Calculations on Rh3Ag in Cmmm with HISS yield a calculated band gap of 0.00 eV.